According to r²SCAN, the cadmium gold aluminum sulfide Cd2AuAlS4 (Fmm2, #42) has a magnetization M of 0.00 μB/atom.
According to r²SCAN, the (110) face of C1 Ce1 N1 Th1 (P4/mmm, #123) has a WF of 2.04 eV.
According to r²SCAN, the Y-Pt-Al compound YPtAl5 (P4/mmm, #123) has a magnetization M of 0.00 μB/atom.
At the r²SCAN level, quadruple perovskite TmCu3Mn4O12 (remark: 4f moments left out) shows a magnetization M of 0.50 μB/atom.